1. HfWTi2O8 (hafnium tungsten titanium oxide) in Pm, no. 6, +0.5% (001) biaxial strain: DFT-PBEsol maximum first-shell Ti–neighbour separation r_max 2.053 Å, lattice strain perpendicular to the (001) planes -0.645 %
2. Sr2HfTiO6 (strontium hafnium titanium oxide) in Pmm2, no. 25, uniaxial strain ∥ [100]: +1.5%: DFT-PBEsol maximum first-shell Ti–neighbour separation r_max 2.207 Å, average strain perpendicular to the loading direction -0.340 %
3. ZrTiN2 in P2/m, +1.2% uniaxial strain along [001]: DFT-PBEsol maximum first-shell Ti–neighbour separation r_max 2.178 Å, average strain perpendicular to the loading direction -0.332 %
4. ordered Hf0.25Ti0.75Si in Pmmm, no. 47, +3% (010) biaxial strain: DFT-PBE maximum first-shell Ti–neighbour separation r_max 2.904 Å, lattice strain perpendicular to the (010) planes -4.806 %
5. Ti3Cr3S (titanium chromium sulfide) in Cm, no. 8, +2.4% (010) biaxial strain: DFT (LDA) maximum first-shell Ti–neighbour separation r_max 3.134 Å, lattice strain perpendicular to the (010) planes -2.022 %
6. Mg-Zr-Ti-Bi compound MgZr2TiBi2 in Immm, no. 71: DFT-PBE maximum first-shell Ti–neighbour separation r_max 3.141 Å
7. ZrTiNb4N6 (zirconium titanium niobium nitride) in C2, no. 5, 9 GPa: DFT-r2SCAN maximum first-shell Ti–neighbour separation r_max 2.138 Å, ΔV/V0 -2.825 %
8. Zr4Ti3N7 (zirconium titanium nitride) in C2/m, no. 12, -2% (001) biaxial strain: DFT-PBEsol maximum first-shell Ti–neighbour separation r_max 2.197 Å, lattice strain perpendicular to the (001) planes 1.494 %
9. HfTi2NbN4 (hafnium titanium niobium nitride) in P2/m, no. 10, 12 GPa: DFT-PBEsol maximum first-shell Ti–neighbour separation r_max 2.102 Å, ΔV/V0 -3.636 %
10. Ti-W compound Ti2W5 in Fmmm, no. 69, uniaxial strain ∥ [100]: +1%: DFT-PBEsol maximum first-shell Ti–neighbour separation r_max 2.743 Å, average strain perpendicular to the loading direction -0.297 %
11. BaSrTi2O6 (barium strontium titanium oxide) in Cm, no. 8, uniaxial strain ∥ [010]: -0.5%: DFT-PBEsol maximum first-shell Ti–neighbour separation r_max 2.123 Å, average strain perpendicular to the loading direction 0.189 %
12. HfTi2NiSi4 in Pm, +1.5% biaxial strain in the (100) plane: DFT-r2SCAN maximum first-shell Ti–neighbour separation r_max 2.772 Å, lattice strain perpendicular to the (100) planes -1.166 %
13. Ti3VSi2Ge2 in Pmmm, no. 47, 8 GPa: DFT-PBE maximum first-shell Ti–neighbour separation r_max 2.880 Å, ΔV/V0 -5.732 %
14. Ba2ZrTiO6 in Amm2, -0.5% uniaxial strain along [100]: DFT-PBE maximum first-shell Ti–neighbour separation r_max 1.966 Å, average strain perpendicular to the loading direction 0.166 %
15. Ti2Cl3I3 in Amm2, +0.5% uniaxial strain along [100]: PBE+D3(BJ) maximum first-shell Ti–neighbour separation r_max 3.084 Å, average strain perpendicular to the loading direction -0.080 %
16. ordered Hf0.25Ti0.75O2 in P2/m, no. 10, +2.4% (001) biaxial strain: DFT-PBE maximum first-shell Ti–neighbour separation r_max 2.020 Å, lattice strain perpendicular to the (001) planes -2.823 %